Simulation summary

[RPBE on rescaled r2SCAN geometries] Cu (space group Fm-3m), Cl_Cu–Cl_Cu defect pair, supercell of 108 sites, pair distance 3.19 Å, ideal sites 3.57 Å apart, 4 shared host neighbours (remark: the same calculation in r2SCAN missed its lab check on indium's pairs in Cu and Ag; the interaction reaches far, so further shells and periodic images may matter): E_bind (> 0 attractive, < 0 repulsive) = 0.308 eV
[r2SCAN+rVV10] one nickel atom on an unsupported 1T-PtSe2 monolayer with two selenium vacancies, one on each side, at the closest possible distance (remark: this method missed its lab check): binding energy at the most stable site, relative to the free atom (positive = bound) = 4.68 eV, transition-state energy for penetration relative to the free atom = -3.56 eV, energy at the most stable site relative to bulk Ni = 0.16 eV, ETS for penetration vs. bulk Ni = 1.29 eV
[RPBE on r2SCAN+rVV10 geometries] one Sb atom on free-standing graphene with a divacancy whose 4 rim atoms are replaced by N (remark: the same calculation in r2SCAN+rVV10 missed its lab check): binding energy at the most stable site, relative to the free atom (positive = bound) = 2.60 eV, transition-state energy for penetration relative to the free atom = 0.70 eV, energy of the lowest-energy site referenced to the adatom on the pristine sheet = -2.69 eV, transition-state energy for passing through the sheet, relative to an adatom on the pristine sheet = 0.61 eV
[RPBE on r2SCAN+rVV10 geometries] single Ti atom on free-standing monolayer 1H-MoSe2 with one Se of the top layer substituted by O (remark: the same calculation in r2SCAN+rVV10 missed its lab check): binding energy at the most stable site, relative to the free atom (positive = bound) = 2.84 eV, transition-state energy for penetration relative to the free atom = -1.23 eV, energy of the lowest-energy site referenced to the adatom on the pristine sheet = -1.25 eV, transition-state energy for passing through the sheet, relative to an adatom on the pristine sheet = 0.36 eV
[rev-vdW-DF2 on r2SCAN+rVV10 geometries] one Bi atom on freestanding single-layer h-BN with an isolated N monovacancy (remark: the same calculation in r2SCAN+rVV10 missed its lab check): binding energy at the most stable site, relative to the free atom (positive = bound) = 3.50 eV, transition-state energy for penetration relative to the free atom = 4.17 eV, energy of the lowest-energy site referenced to the adatom on the pristine sheet = -3.32 eV, transition-state energy for passing through the sheet, relative to an adatom on the pristine sheet = 4.35 eV
[HSE06+rVV10 on r2SCAN+rVV10 geometries] one V atom on free-standing graphene with a six-atom hole (one ring) (remark: the same calculation in r2SCAN+rVV10 missed its lab check): binding energy at the most stable site, relative to the free atom (positive = bound) = 7.08 eV, energy of the lowest-energy site referenced to the adatom on the pristine sheet = -6.32 eV
[HSE06+rVV10 on r2SCAN+rVV10 geometries] one In atom on suspended graphene with a H-saturated double vacancy, each of its 4 edge atoms bearing one H (remark: the same calculation in r2SCAN+rVV10 missed its lab check): binding energy at the most stable site, relative to the free atom (positive = bound) = 1.11 eV, transition-state energy for penetration relative to the free atom = 2.32 eV, energy of the lowest-energy site referenced to the adatom on the pristine sheet = -0.17 eV, transition-state energy for passing through the sheet, relative to an adatom on the pristine sheet = 3.26 eV
[RPBE on r2SCAN+rVV10 geometries] Al adatom on freestanding perfect graphene, biaxially stretched by 4% (remark: the same calculation in r2SCAN+rVV10 missed its lab check): binding energy at the most stable site, relative to the free atom (positive = bound) = 0.98 eV, transition-state energy for penetration relative to the free atom = 6.55 eV
[RPBE on r2SCAN+rVV10 geometries] one Ga atom on a free-standing pristine PtS2 monolayer with the octahedral 1T structure (remark: the same calculation in r2SCAN+rVV10 missed its lab check): binding energy at the most stable site, relative to the free atom (positive = bound) = 2.09 eV, transition-state energy for penetration relative to the free atom = 1.54 eV
[RPBE on r2SCAN+rVV10 geometries] one Li atom on free-standing monolayer 1H-WS2 with one S vacancy in the upper face (remark: the same calculation in r2SCAN+rVV10 missed its lab check): binding energy at the most stable site, relative to the free atom (positive = bound) = 2.01 eV, energy of the lowest-energy site referenced to the adatom on the pristine sheet = -1.07 eV
[r2SCAN+rVV10 on rev-vdW-DF2 geometries] one Bi atom on free-standing monolayer 1H-TaS2 with one Ta vacancy (remark: this method missed its lab check; noisy, as this method makes the sheet falsely magnetic): binding energy at the most stable site, relative to the free atom (positive = bound) = 3.97 eV, transition-state energy for penetration relative to the free atom = -2.78 eV, energy of the lowest-energy site referenced to the adatom on the pristine sheet = -2.34 eV, transition-state energy for passing through the sheet, relative to an adatom on the pristine sheet = -1.16 eV
[r2SCAN+rVV10] single Mn atom on free-standing monolayer 1H-MoSe2 with one Se of the top layer substituted by O (remark: this method missed its lab check): binding energy at the most stable site, relative to the free atom (positive = bound) = 1.55 eV, transition-state energy for penetration relative to the free atom = 0.84 eV, energy at the most stable site relative to bulk Mn = 1.90 eV, ETS for penetration vs. bulk Mn = 4.29 eV, energy of the lowest-energy site referenced to the adatom on the pristine sheet = -0.67 eV, transition-state energy for passing through the sheet, relative to an adatom on the pristine sheet = 1.72 eV
[RPBE-D3(0) on r2SCAN+rVV10 geometries] one N atom on free-standing monolayer h-BN with a single N vacancy, the relaxed defect's two sides differ, and one is called the upper (remark: barely checked against measurements): binding energy at the most stable site (relative to the free atom, positive if bound) = 12.12 eV, energy relative to ½ N2 (at its deepest site) = -7.09 eV, energy relative to an adatom on the pristine sheet (at its deepest site) = -11.71 eV
[RPBE on r2SCAN+rVV10 geometries] isolated Au atom on suspended pristine bilayer SiO2 (hexagonal) (remark: the same calculation in r2SCAN+rVV10 missed its lab check): binding energy at the most stable site, relative to the free atom (positive = bound) = -0.81 eV, transition-state energy for penetration relative to the free atom = 1.44 eV
[r2SCAN+rVV10] Pd adatom on freestanding perfect graphene, biaxially stretched by 2% (remark: this method missed its lab check): binding energy at the most stable site, relative to the free atom (positive = bound) = 1.65 eV, transition-state energy for penetration relative to the free atom = 8.64 eV, energy at the most stable site relative to bulk Pd = 2.79 eV, ETS for penetration vs. bulk Pd = 13.08 eV
[rev-vdW-DF2 on r2SCAN+rVV10 geometries] one Pd atom on free-standing monolayer GaS with one S vacancy in the upper face (remark: the same calculation in r2SCAN+rVV10 missed its lab check): binding energy at the most stable site, relative to the free atom (positive = bound) = 4.47 eV, transition-state energy for penetration relative to the free atom = -1.66 eV, energy of the lowest-energy site referenced to the adatom on the pristine sheet = -2.51 eV, transition-state energy for passing through the sheet, relative to an adatom on the pristine sheet = 0.31 eV